DFT results

Ni on Si's site in 4H-SiC (P63mc) (4H polytype, charge -2, spin 1, on the hexagonal site of Si, about C3v symmetry, nucleus: Ni with 4 C at 2.01 to 2.03 Å, part of the defect and with the most spin) was studied in r²SCAN on HSE06 geometries (remark: transition-metal guests' couplings missed their lab check; much of the isotropic part may be the PAW potential's error; the orbital term is left out, and may be large), where its isotropic ⁶¹Ni hyperfine interaction equals 27.2 MHz. Within HSE06 hybrid DFT, Ni on Ga's site in beta-Ga2O3 (C2/m) (charge -1, spin 1, on the Ga site with 6 O at a mean 2.00 Å, about Cs symmetry, nucleus: Ni with 6 O at 2.01 to 2.14 Å, part of the defect and with the most spin) (remark: transition-metal guests' couplings missed their lab check; much of the isotropic part may be the PAW potential's error; the orbital term is left out, and may be large) is found to have an isotropic ⁶¹Ni hyperfine interaction of 73.2 MHz. Within DD-PBE0 on HSE06 geometries, a Ni dopant on a Hf site in m-hafnia (charge 0, spin 1, about C1 symmetry, nucleus: Ni with 6 O at 1.86 to 2.18 Å, part of the defect and with the most spin) (remark: transition-metal guests' couplings missed their lab check; the ground state is unsure; much of the isotropic part may be the PAW potential's error; the orbital term is left out, and may be large) is found to have an isotropic ⁶¹Ni hyperfine interaction of 22.6 MHz. Ni on In's site in bixbyite In2O3 (Ia-3) (charge 0, spin 1/2, on the In site with 6 O at a mean 2.18 Å, about Ci symmetry, nucleus: Ni with 6 O at 1.96 to 2.18 Å, part of the defect and with the most spin) was studied in DD-PBE0 on HSE06 geometries (remark: transition-metal guests' couplings missed their lab check; much of the isotropic part may be the PAW potential's error; the orbital term is left out, and may be large), where its isotropic ⁶¹Ni hyperfine interaction equals 39.2 MHz.